CHfMoN (P3m1); DFT-PBEsol; lowest optical phonon at the zone centre (negative if imaginary) 144.5 cm⁻¹